Within r2SCAN+rVV10//rev-vdW-DF2, the reaction Ru(C2H5)Cp(CO)2* → Ru(CH3CH)Cp(CO)2* + H* on Ru(0001) precovered with 7.5 NH per nm² (1.59 nm² cell) (remark: the same calculation in rev-vdW-DF2 missed its lab check on clean surfaces' barriers; the layer has a lower arrangement that the search missed; only an estimate, as no saddle converged) is found to have a transition-state energy relative to the adsorbed reactant of 0.59 eV, a transition-state energy referenced to the vapour-phase reactant of -1.94 eV and a TS energy shift, covered minus clean surface, gas-referenced of 1.12 eV. Within rev-vdW-DF2, the reaction SiH(CH3)3* → SiH(CH3)2* + CH3* on Ir(111) precovered with 2.5 Me-amd per nm² (1.61 nm² cell, Me-amd: N,N'-dimethylacetamidinate) (remark: this method missed its lab check on clean surfaces' barriers) is found to have a transition-state energy relative to the adsorbed reactant of 1.92 eV and a transition-state energy referenced to the vapour-phase reactant of 1.35 eV. Within r2SCAN+rVV10//rev-vdW-DF2, the reaction Rh(hfac)(CO)2* → Rh(hfac)(CO)* + CO* on Rh(211) precovered with 1.1 hfac per nm² (1.78 nm² cell, hfac: hexafluoroacetylacetonate) (remark: the same calculation in rev-vdW-DF2 missed its lab check on clean surfaces' barriers; the slab's lower magnetic state isn't used) is found to have a transition-state energy relative to the adsorbed reactant of 0.11 eV and a transition-state energy referenced to the vapour-phase reactant of -4.22 eV. Within rev-vdW-DF2, the reaction Mo(PhEt)2* → Mo(cyclo[C(CHCH3)CHCHCHCHCH])(PhEt)* + H* on Mo(321) precovered with 5.4 CO per nm² (1.67 nm² cell, PhEt: ethylbenzene) (remark: this method missed its lab check on clean surfaces' barriers; an adsorbate's ring lies on the surface, and has nearly left its metal; the barrier may be too low, as DFT didn't follow the whole path) is found to have a transition-state energy relative to the adsorbed reactant of 0.71 eV.